| Compound | Space group | System | Theory | Result |
|---|---|---|---|---|
| gaseous Hf(OMe)4(AsH3)⁻ | - | doublet, rearranged, anion of: (arsine)tetramethoxohafnium | ωB97X-D3(BJ) | minimum Hf-O distance 2.000 Å; hafnium–arsenic distance 2.900 Å |
| HfO2 | P21/c | baddeleyite structure, axes a < b < c, β = 100°, in tension along [10-1], other stresses relaxed | r2SCAN | shortest interatomic distance d(Hf–O) at the highest stress for pairs that were neighbours before straining 2.07 Å; max. Hf-O interatomic distance at max. stress (zero-strain neighbor list) 2.34 Å; smallest oxygen–oxygen separation at maximum stress between atoms that were neighbours at zero strain 2.55 Å; longest O–O bond length at peak stress (bonds as defined in the unstrained crystal) 2.59 Å |
| gaseous Hf(OMe)4(NH3) | - | - | PBE0-D3(BJ) | d_min(Hf-O), central atom to ligand 1.920 Å; longest Hf-O bond length, centre to ligand 1.965 Å; d(Hf-N), centre to ligand 2.415 Å; q_IAO of the central Hf 1.58 e; Bader charge of the central Hf atom 2.69 e |